DFT results

With PBEsol, we obtain for ZnPdLa$_2$Sb$_2$O$_2$ [P$\bar{4}$m2, #115] a density of states within about 0.2 eV of the Fermi energy of 0.278 states/eV per atom.
With LDA (VWN), we obtain for USbS [P4/nmm, #129] a density of states within about 0.2 eV of the Fermi energy of 1.963 states/eV per atom, a spin polarization near E$_F$ of 81.12 % and a maximum site-projected spin moment of 2.162 Bohr magnetons.
Calculations on RhRbCs$_2$O$_6$ [Fm$\bar{3}$m, #225] ((001) biaxial strain, ε$_∥$ = +2%, ε$_⊥$ = 0) with r²SCAN (remark: doubtful: the average over energy may be far from the value at the Fermi level itself, and can even change the other way) yield a density of states within about 0.2 eV of the Fermi energy of 1.351 states/eV per atom.
Calculations on Mo4IrRhCu2 [P4/mmm] (-4.5% biaxial strain in the (001) plane) with GAM yield a density of states within about 0.2 eV of the Fermi energy of 1.025 states/eV per atom, an E$_{strained}$ − E$_{unstrained}$ of 78.96 meV/atom and a ⟨σ$_∥$⟩ (tension positive) of -21.68 GPa.
With PBEsol, we obtain for ordered In$_{0.75}$Al$_{0.25}$As [P2/m, #10] (keeping the In$_3$AlSb$_4$ lattice) (remark: doubtful: a control may not isolate what it is meant to, or may not be quite as described) a density of states within about 0.2 eV of the Fermi energy of 0.500 states/eV per atom.
With r2SCAN-L, we obtain for Mo$_5$AlTi [Fmm2, #42] a density of states within about 0.2 eV of the Fermi energy of 0.724 states/eV per atom.
With r²SCAN, we obtain for NbTaB$_3$ [Amm2, #38] (uniaxial ε_[010] = +1.5%, ε$_⊥$ = 0) a density of states within about 0.2 eV of the Fermi energy of 0.258 states/eV per atom, an E$_{strained}$ − E$_{unstrained}$ of 3.303 meV/atom and an axial stress under uniaxial loading (tensile positive) of 7.106 GPa.
Calculations on CoScF$_6$ [R$\bar{3}$, #148] (keeping the TlCoF$_6$ lattice) with PBEsol (remark: doubtful: the average over energy may be far from the value at the Fermi level itself, and can even change the other way) yield a density of states within about 0.2 eV of the Fermi energy of 0.824 states/eV per atom.
With rMS-RPBEl, we obtain for Ti2PdNi3Al2 [P3m1] (+2% uniaxial strain along [1-100]) a density of states within about 0.2 eV of the Fermi energy of 0.682 states/eV per atom.
With WC, we obtain for NiAg$_8$ [I4/mmm, #139] (keeping the Pt$_8$Ni lattice) a density of states within about 0.2 eV of the Fermi energy of 0.310 states/eV per atom.
With LDA+U, we obtain for CuAg2O [C2/m] a density of states within about 0.2 eV of the Fermi energy of 0.164 states/eV per atom.
Calculations on NbGeO$_4$ [Cmmm, #65] (biaxially strained by -1% in the (001) plane) with PBEsol yield a density of states within about 0.2 eV of the Fermi energy of 0.256 states/eV per atom, an E$_{strained}$ − E$_{unstrained}$ of 3.089 meV/atom and a ⟨σ$_∥$⟩ (tension positive) of -4.466 GPa.